Crystal	Case	Method	Remark	Vertical defect level above the valence band edge of amorphous In3GaZn2O8, charge state -1 to 0 [eV]	E_rel (q: -1 → 0, after the vertical transition) [eV]	ΔQ (0/-1) [amu^½ Å]
nitrogen on the oxygen site near the interface of a-Al2O3 on a-In3GaZn2O8	distance to interface 1 = 5.3 Å, in a-Al2O3, Al coordination number 4	HSE06	one site in one model; this method missed its lab check; includes rebonding	0.43	1.57	4.9